DFT results

When Mn3Ni7Ge2 [I4/mmm] is calculated with r2SCAN, the bulk modulus B is 170 GPa. We ran HSE06 on Ra3Y4O9 [R32] and found that its calculated bandgap is 4.38 eV. When ordered Ge0.5Si0.5S2 [I-4, tetragonal] is calculated with AMSET without the carriers' screening of phonons (r2SCAN's bands fitted to HSE06's, with spin-orbit coupling), the POP share of the total electron scattering rate at 600 K (pure crystal) is 98 %, the AMSET n-type PF_best/PF_worst at 600 K and the optimal doping for the best axis is 2.1, the AMSET power factor at 600 K and optimal electron doping along the most favourable axis is 5.3 μW/(cm K²), the σ (AMSET, n_e = 10¹⁹ cm⁻³, T = 600 K) is 10 S/cm and the μ_e (n = 10¹⁹ cm⁻³, 600 K, AMSET) is 6 cm²/(V s). We ran r2SCAN on Fe2Mn13 [P-1, triclinic] and found that its bulk modulus B is 84 GPa. We ran r2SCAN on MnSn2 (manganese distannide) [I4/mcm, tetragonal] and found that its G is 42 GPa and its E is 101 GPa. We ran r2SCAN+rVV10 on Fe4HfTa [P-3m1, trigonal] and found that its net spin moment is 1.31 Bohr magnetons per atom. When ordered CuAlTe1.5Se0.5 [C2, monoclinic] is calculated with perturbation theory (r2SCAN), the ion-clamped dielectric constant passed to AMSET is 8.2. When Ni2GeO4 (nickel germanate) [Fd-3m, cubic] (temperature: 300, grain: 50) is calculated with Boltzmann equation in PBEsol (remark: without scattering by spins), the average lattice thermal conductivity at 300 K from the Boltzmann transport equation (PBEsol) is 31.29 W/m·K, the phonon thermal conductivity κ_ph in the direction where it is lowest, from the Boltzmann equation with the PBEsol functional at 300 K is 31.29 W/m·K, the ratio of κ_ph in the most conductive direction to that in the least conductive (300 K, Boltzmann equation, PBEsol) is 1.00 and the κ_l,avg (300 K, grain size 50 nm, BTE/PBEsol) is 10.80 W/m·K.